DFT results

PET-OMat-S (machine-learned potential) gives a hexagonal Ni3Ge2(11-20) slab (P-6m2, hexagonal) (thickness t = 3.9 Å) a surface energy of 1.2 J/m2.